Computed values

Q: What does vdW-DF3-opt1 give for the (101) Ir3Ru2Zn surface in P4/mmm, #123 (slab thickness = 13.1 Å)?
A: The work function is 4.89 eV.

Q: What does r2SCAN+D3(BJ) give for the (100) Mg2ScZn surface in I4/mmm, #139 (slab thickness = 6.8 Å)?
A: The work function is 3.72 eV.

Q: What does r2SCAN+rVV10 give for the (0001) trimanganese dinitride surface in R-3c, #167 (slab thickness = 9.1 Å)?
A: The work function is 4.90 eV.

Task: estimate the PBEsol result for the (100) AlMoSb surface in I4mm, #107 (slab thickness = 3.4 Å).
Answer: work function 4.28 eV